Computed values

Calculations on an isolated Cs⁰–Tl⁰ atom pair (lowest electronic state found, unrestricted calculation) with scalar-relativistic r²SCAN (remark: spin-contaminated, so the true ground state's may differ) yield a twice the total spin projection (2S_z) at 0.6 Å of 0.00.
Calculations on an In atom (bonded to 4 O at 2.04 to 2.12 Å) in low-density a-InGaZnO₄ model with ρ = 5.24 g·cm⁻³ (pristine, quenched model 1) with HSE06 on r²SCAN geometries (remark: such values missed their lab check, which had only other elements; a learned potential made the glass) yield a ¹¹⁵In C_Q of -239 MHz.
With r²SCAN+rVV10, we obtain for the etch step *IrF5 + *F → IrF6(g) (the Ir is an adatom, and takes F from the terrace) on Ir(111) with 1.0 F/nm² on the terrace (lateral cell area of 1.02 nm²) (remark: not checked against measurements) an energy of reaction forming the adsorbed product, lowest-energy structure found of 0.69 eV.
Calculations on the reaction Mo(Cp)* → Mo(cyclo[CCHCHCHCH])* + H* on Mo/N-terminated β-Mo2N(001) with r²SCAN+rVV10//rev-vdW-DF2 (remark: this method puts whole depositions too far uphill) yield a reaction energy for separately adsorbed reactants and products of 0.07 eV.
With RPBE on rescaled r²SCAN geometries, we obtain for an extra O atom in amorphous Ir45Ta55 (in one cell, at the most stable site, with nearby atoms Ta 2.05, Ta 2.07, Ta 2.08, Ta 2.10 Å away, without zero-point energy) (remark: not checked against measurements; a learned potential made the glass) a solution energy E_s per dissolved atom at the energetically preferred site, from O₂ gas (spin S = 1) of -2.77 eV.
With r²SCAN+rVV10//rev-vdW-DF2, we obtain for the reaction Ni(tmeda)Cl2* + H* → Ni(tmeda)Cl* + HCl* on Ni-terminated δ-Ni2Si(100) (axes b < a < c) (tmeda: tetramethylethylenediamine) (remark: the same calculation in rev-vdW-DF2 missed its lab check; only an estimate, as no saddle converged) a transition-state energy relative to the separately adsorbed reactants of 0.90 eV.
With DFT (r2SCAN), we obtain for a Si antisite on the N site paired with a N monovacancy in β-Si₃N₄ (P6₃/m, no. 176) (N sites with 3 Si ligands, mean bond length 1.73 Å, and 3 Si ligands, mean bond length 1.74 Å, net spin moment 0 μB when the charge is +2 and 1 μB when it is +1, metastable geometry at charge +1) a total mass-weighted distortion ΔQ (+2/+1) of 2.10 amu^½ Å and a largest atom displacement on changing charge state, +2/+1 of 0.24 Å.
Calculations on a Ga atom (neighbours O at 1.82, 1.88 and 1.89 Å; nearest metal Zn at 3.16 Å; 1.81 Å from the defect) with the most spin in its sphere at an O vacancy (charge +1; the missing O was bonded to 2 Ga and 1 Zn; nearest metals Ga at 1.8 Å, Zn at 2.1 Å, Ga at 2.6 Å, Zn at 3.2 Å and Ga at 3.5 Å) in amorphous Ga-Zn oxide (Ga:Zn = 1:1) with HSE06 on r²SCAN geometries (remark: a learned potential made the glass; this form is never the stable one in HSE06) yield a s-projected atomic spin population (PAW sphere) of 0.122 electrons, a p spin population ρ_p inside the atom's PAW sphere of 0.119 electrons and a spin-up minus spin-down d occupation in the atom's PAW sphere of 0.008 electrons.
Calculations on pseudomorphic Ni on clean cubic TaN(100) with DFT (PBEsol) (remark: the same calculation in r2SCAN+rVV10 missed its lab check on wetting; a layer relaxed to another structure in this method; includes a change of the substrate itself; a soft, vacancy-free slab, unlike the real crystal; the slab's layers can slide, which moves energies by 0.2 eV) yield a differential formation energy per atom of monolayer 3 (reference: unstrained bulk metal) of 0.21 eV.
Calculations on Zr incorporated on the Ta sublattice in LiNbO3-type LiTaO₃ (dopant-favourable growth limit, (Δμ_Zr, Δμ_Ta) = (-9.04, -8.51) eV with respect to the elements) with r²SCAN with HSE06 band edges + a polaron self-interaction correction (remark: not checked against measurements) yield an E_f(q = 0, E_F = E_VBM) of 2.12 eV.
With CCSD(T)//ωB97X-D3(BJ), we obtain for the gas-phase dissociative electron attachment e⁻ + RuCpCl → RuCl⁻ + Cp (remark: not checked against measurements; some of this molecule's thresholds have a large triples correction) a minimum energy thermochemically required for the reaction at 0 K of 3.27 eV.
With HSE06-D3(BJ)//r²SCAN+rVV10, we obtain for the reaction CF3COOH → C2HO2F3(CH3)* (in which the surface's Si-C bond parts, with what it took from the surface in brackets) on SiOCH model surface of methylated a-SiO₂ (2.8 Si-CH₃/nm², 1.4 OH/nm²) (lateral cell area: 1.45 nm²) (remark: r2SCAN+rVV10 missed its lab check on barriers; one patch of a glass that a learned potential made; the slab may have a lower form) an E_a from the adsorbed state of 2.88 eV and a ΔE‡ relative to the separated reactants of 2.08 eV.
Calculations on the reaction SiCl2(g) + CH3* → CH2(SiHCl2)* (insertion in a surface bond) at a surface Si atom at a step's edge on bilayer-stepped 4H-SiC(000-1), otherwise H-saturated (Si-H at a neighbouring site, 2.62 nm² periodic surface cell) with ωB97M-V//r²SCAN+rVV10 (remark: not checked against measurements) yield an activation barrier from the adsorbed state of 2.36 eV, a ΔE_TS with reactants at infinite separation as reference of 1.75 eV, a backward reaction barrier of 3.55 eV and a ΔE‡_overall, largest rise from any state to a subsequent one of 2.36 eV.
With harmonic transition-state theory on RPBE//rev-vdW-DF2, we obtain for the reaction Co(CO)₃(NO)* + O* → Co(CO)₂(NO)* + CO₂* on the Co(0001) surface (remark: a ligand is bound by another atom than usual; only an estimate, as no saddle converged) a log10(k_f/s⁻¹) at 200 °C, per site at unit coverages of -0.2, a log10(k_f/s⁻¹) at 300 °C, per site at unit coverages of 2.3 and a log10(k_f/s⁻¹) at 400 °C, per site at unit coverages of 4.1.
With ωB97M-V//r²SCAN+rVV10, we obtain for the etch reaction LaF3(s) + NMe3(g) → LaF3(NMe3)(g) of LaF₃(s) (P-3c1) (remark: only r2SCAN+rVV10 has a lab check's verdict) an overall ΔE per removed atom of 3.58 eV.
Calculations on Pt incorporated on the Ge sublattice in zinc-blende GeSi (F-43m, no. 216) (modeled as ordered, uncharged defect) with DFT (r2SCAN) (remark: rough, as its electronic state depends on the k-points) yield an interatomic separation r(Pt-Si) for the 3 Si atoms closest to Pt of 2.33 Å and a d(Pt–Si) for the 4th nearest Si atom of 2.34 Å.